According to HSE06 on r2SCAN geometries, a Zn atom (bonded to 3 O; 3.13 Å from the defect) at an O vacancy (charge +2; the missing O was bonded to 1 Ga and 3 Zn; nearest metals Ga at 2.3 Å, Zn at 2.6 Å, Zn at 3.1 Å, Zn at 3.5 Å and Ga at 3.6 Å) in low-density a-InGaZnO₄ model with ρ = 5.53 g·cm⁻³ (remark: such values missed their lab check; a learned potential made the glass) has a C_Q (e²qQ/h) of ⁶⁷Zn of 49.8 MHz.